Computed values

crystal	symmetry	method	E_form [eV per atom]
tetragonal CuGaI4	I-4, no. 82	HSEsol	-0.53